Calculations on an AlLa3N(10-10) slab (P63/mmc) with DFT (r2SCAN) yield a workfunction of 2.80 eV.